When Cu3InO2 (space group Pmma) is calculated with revPBE, the volume is 17 Å3/atom.